c-Si, vacancy adjacent to interstitial F, most stable geometry for each charge state; DD-r2SCAN; lowest principal value of the elastic dipole (positive if it expands the crystal) (charge 0): -16.0 eV; middle principal value of the elastic dipole (positive if it expands the crystal) (charge 0): 0.6 eV; highest principal value of the elastic dipole (positive if it expands the crystal) (charge 0): 7.2 eV
monoclinic ZrO$_{2}$ (space group #14), substitutional Si impurity at the Zr site adjacent to the O self-interstitial, most stable geometry for each charge state; DD-r2SCAN (remark: not checked against measurements); lowest principal value of the elastic dipole (positive if it expands the crystal) (charge -2, Fermi level at the valence band top): -15.0 eV; middle principal value of the elastic dipole (positive if it expands the crystal) (charge -2, Fermi level at the valence band top): -4.5 eV; highest principal value of the elastic dipole (positive if it expands the crystal) (charge -2, Fermi level at the valence band top): 10.0 eV
rutile GeO2 (space group P42/mnm), interstitial Mg, in the lowest form on its migration path; DFT-PBEsol (remark: not checked against measurements); lowest principal value of the elastic dipole (positive if it expands the crystal) (charge +2, Fermi level at the valence band top): 7.2 eV; middle principal value of the elastic dipole (positive if it expands the crystal) (charge +2, Fermi level at the valence band top): 18.2 eV; highest principal value of the elastic dipole (positive if it expands the crystal) (charge +2, Fermi level at the valence band top): 29.7 eV
cubic TaC, interstitial B, at the energy minimum of the migration path; RPBE (remark: a rival form or path lies close; not checked against measurements); lowest principal value of the elastic dipole (positive if it expands the crystal): 10.4 eV; middle principal value of the elastic dipole (positive if it expands the crystal): 10.4 eV; highest principal value of the elastic dipole (positive if it expands the crystal): 25.4 eV
MgO (space group #225), substitutional Ag impurity at the Mg site, most stable geometry for each charge state; DFT (r2SCAN) (remark: the supercell may bias an open shell's anisotropy; not checked against measurements); lowest principal value of the elastic dipole (positive if it expands the crystal) (charge 0): 6.0 eV; middle principal value of the elastic dipole (positive if it expands the crystal) (charge 0): 6.0 eV; highest principal value of the elastic dipole (positive if it expands the crystal) (charge 0): 12.9 eV
C54 TiSi2 (space group Fddd), Ni on Ti's site; RPBE (remark: not checked against measurements); lowest principal value of the elastic dipole (positive if it expands the crystal): -6.3 eV; middle principal value of the elastic dipole (positive if it expands the crystal): -3.8 eV; highest principal value of the elastic dipole (positive if it expands the crystal): -2.0 eV
monoclinic HfO2 (space group P21/c), interstitial C, in the lowest form on its migration path; DFT (r2SCAN) (remark: a rival form or path lies close; not checked against measurements); lowest principal value of the elastic dipole (positive if it expands the crystal) (charge +4, Fermi level at the valence band top): 12.0 eV; middle principal value of the elastic dipole (positive if it expands the crystal) (charge +4, Fermi level at the valence band top): 13.7 eV; highest principal value of the elastic dipole (positive if it expands the crystal) (charge +4, Fermi level at the valence band top): 25.7 eV
alpha-quartz SiO$_{2}$ (space group #154), substitutional Cu impurity at the Si site, most stable geometry for each charge state; DD-r2SCAN (remark: the supercell may bias an open shell's anisotropy; not checked against measurements); lowest principal value of the elastic dipole (positive if it expands the crystal) (charge -2, Fermi level at the valence band top): 0.5 eV; middle principal value of the elastic dipole (positive if it expands the crystal) (charge -2, Fermi level at the valence band top): 0.9 eV; highest principal value of the elastic dipole (positive if it expands the crystal) (charge -2, Fermi level at the valence band top): 7.3 eV
fcc Cu, substitutional Ge atom adjacent to a vacancy, at the energy minimum of the migration path; DFT (r2SCAN) (remark: a rival form or path lies close; the same calculation in PBEsol missed its lab check); lowest principal value of the elastic dipole (positive if it expands the crystal): -1.0 eV; middle principal value of the elastic dipole (positive if it expands the crystal): -0.9 eV; highest principal value of the elastic dipole (positive if it expands the crystal): -0.9 eV
4H-SiC, interstitial Ar, at the energy minimum of the migration path; hybrid DFT (HSE06) (remark: not checked against measurements); lowest principal value of the elastic dipole (positive if it expands the crystal) (charge 0): 15.7 eV; middle principal value of the elastic dipole (positive if it expands the crystal) (charge 0): 15.7 eV; highest principal value of the elastic dipole (positive if it expands the crystal) (charge 0): 53.1 eV
wurtzite AlN (space group P63mc), N on Al's site, in its lowest form at each charge; hybrid DFT (HSE06) (remark: not checked against measurements); lowest principal value of the elastic dipole (positive if it expands the crystal) (charge +1, Fermi level at the valence band top): -16.0 eV; middle principal value of the elastic dipole (positive if it expands the crystal) (charge +1, Fermi level at the valence band top): -10.2 eV; highest principal value of the elastic dipole (positive if it expands the crystal) (charge +1, Fermi level at the valence band top): 2.3 eV
α-MoSi$_{2}$, substitutional Sb impurity at the Mo site; DFT-PBEsol (remark: not checked against measurements); lowest principal value of the elastic dipole (positive if it expands the crystal): 17.1 eV; middle principal value of the elastic dipole (positive if it expands the crystal): 22.2 eV; highest principal value of the elastic dipole (positive if it expands the crystal): 22.2 eV